Computed values

## Hf2ZrAl in Pmm2
WC results
remark: doubtful: it includes the strain energy of another functional's geometry
ΔE_mix vs. P-6m2 HfZr and P-6m2 HfAl: -53.24 meV per atom